Calculated properties

crystal & symmetry & system & method & wire-grid extinction ratio at 193 nm [dB] & wire-grid transmittance at 193 nm [%] \\
\hline
La$_{5}$Sb$_{4}$Te & Immm & - & Meep, on r2SCAN+rVV10 & 17.8 & 28 \\
La4SnBi2 & I-42d & - & Meep, on r2SCAN+rVV10 & 14.0 & 30 \\
Pr3BiTe2 & Cmmm & - & Meep, on r2SCAN+rVV10 & 20.4 & 30 \\
Sr$_{2}$GaNbO$_{6}$ & I4/m & - & Meep, on r2SCAN+U with the gap of HSE06 & 42.7 & 28 \\
MgAl2O4 spinel & Fd-3m & - & Meep, on r2SCAN with the gap of HSE06 & 0.0 & 96 \\
TbMg & Pm-3m & - & Meep, on r2SCAN & 13.4 & 28 \\
Tl2TiS4 & Pbca & - & Meep, on r2SCAN with the gap of HSE06 & 26.0 & 28 \\
Y$_{3}$NiGe$_{2}$ & Pnma & gap: HSE06, wavelength: 193, period: 100, width: 30, height: 150 & Meep, on PBEsol & 18.1 & 31 \\
K$_{2}$MnV$_{2}$O$_{7}$ & P-42$_{1}$m & - & Meep, on r2SCAN+U with the gap of HSE06 & 21.4 & 31 \\
Co2FeGa & Fm-3m & gap: HSE06, wavelength: 193, period: 100, width: 30, height: 150 & Meep, on r2SCAN & 21.8 & 27 \\
Sr$_{2}$Ga$_{2}$O$_{5}$ & Pbam & - & Meep, on r2SCAN with the gap of HSE06 & 7.4 & 63 \\
SrThN$_{2}$ & R-3m & - & Meep, on r2SCAN with the gap of HSE06 & 37.4 & 25 \\
BiSc$_{2}$O$_{2}$ & I4/mmm & - & Meep, on r2SCAN & 13.4 & 27 \\
Mg$_{2}$TiO$_{2}$(BO$_{3}$) & Pbam & - & Meep, on r2SCAN with the gap of HSE06 & 0.3 & 94 \\
Sc$_{4}$OsCl$_{4}$ & C2/c & - & Meep, on r2SCAN with the gap of HSE06 & 16.2 & 33 \\
Ca3Ti2O7 & Cmc21 & gap: G0W0, wavelength: 193, period: 100, width: 30, height: 150 & Meep, on r2SCAN with the gap of G0W0 from r2SCAN & 37.5 & 25 \\
VTe & P4/nmm & - & Meep, on r2SCAN+rVV10 with the gap of HSE06 & 16.4 & 27 \\
Nd2(SO4)3 & C2/c & - & Meep, on r2SCAN with the gap of HSE06 & 0.0 & 96 \\
Sc$_{4}$Zn$_{3}$Al & R-3m & - & Meep, on r2SCAN & 19.7 & 37 \\
Sr2V3O9 & Cc & - & Meep, on r2SCAN+U with the gap of HSE06 & 41.7 & 27 \\
Sc$_{4}$AsTe$_{3}$ & P6$_{3}$/mmc & - & Meep, on r2SCAN+rVV10 & 24.0 & 29 \\
LaIrIn$_{2}$ & Cmcm & - & Meep, on r2SCAN & 16.8 & 28 \\
3R-CuAlO$_{2}$ & - & - & Meep, on r2SCAN+U with the gap of HSE06 & 14.7 & 25 \\
In4GeSb2Te & I-42m & - & Meep, on r2SCAN with the gap of HSE06 & 11.6 & 28 \\